{"formula": "In4Ga2As3Sb3", "sg": "P1", "case": "neutral In-on-As antisite (site 3 of 3), 36-atom cell, from the pure elements", "xc": "LDA", "remark": "doubtful: it includes the strain energy of another functional's geometry", "E_form [eV]": 1.6}
{"formula": "YZnRhGe2", "sg": "I-4m2", "case": "neutral Y vacancy, 25-atom cell, from the pure elements", "xc": "HSE06", "remark": "doubtful: it includes the strain energy of another functional's geometry", "E_form [eV]": 4.6}
{"formula": "Al2Cu2NiRhHf2", "sg": "P-4m2, #115", "case": "neutral Hf-on-Ni antisite defect, vs. pure elements, 32 atoms/cell", "xc": "PBEsol", "E_form [eV]": 3.3}
{"formula": "AgRuCa2O6", "sg": "R3, #146", "case": "neutral Ag vacancy defect, vs. pure elements, 40 atoms/cell", "xc": "MS1", "remark": "doubtful: it includes the strain energy of another functional's geometry", "E_form [eV]": 1.2}
{"formula": "FeYB", "sg": "P4/nmm, #129", "case": "neutral B vacancy defect, vs. pure elements, 24 atoms/cell", "xc": "HSE06", "remark": "doubtful: it includes the strain energy of another functional's geometry", "E_form [eV]": 1.3}
{"formula": "Al2Zn2MgBa", "sg": "P-3m1, #164", "case": "neutral Zn self-interstitial, vs. pure elements, 24 atoms/cell", "xc": "r2SCAN", "E_form [eV]": 0.8}
{"formula": "MoW2", "sg": "Cmmm, #65", "case": "neutral W vacancy defect (next to 4 Mo and 4 W), 24-atom supercell, W-rich conditions", "xc": "r2SCAN", "E_form [eV]": 3.7}
{"formula": "Ti2MgC", "sg": "P63/mmc, #194", "case": "neutral Ti vacancy defect, vs. pure elements, 32 atoms/cell", "xc": "TM", "remark": "doubtful: it includes the strain energy of another functional's geometry", "E_form [eV]": 4.5}
{"formula": "HfCrFeAl", "sg": "F-43m", "case": "neutral B interstitial, 32-atom cell, from the pure elements", "xc": "PET-OMat-S (machine-learned potential)", "E_form [eV]": 1.9}
{"formula": "Pd2OCl2", "sg": "I41/amd, #141", "case": "neutral Pd vacancy defect, vs. pure elements, 30 atoms/cell", "xc": "LDA", "remark": "doubtful: it includes the strain energy of another functional's geometry", "E_form [eV]": 1.9}
{"formula": "ZrScLa2As4", "sg": "P2/m, #10", "case": "neutral La vacancy defect (site 1 of 2), vs. pure elements, 32 atoms/cell", "xc": "rev-vdW-DF2", "remark": "doubtful: it includes the strain energy of another functional's geometry", "E_form [eV]": 4.4}
{"formula": "SnAl2CdO6", "sg": "R3, #146", "case": "neutral Al-on-Sn antisite defect, vs. pure elements, 40 atoms/cell", "xc": "LDA", "remark": "doubtful: it includes the strain energy of another functional's geometry", "E_form [eV]": -1.1}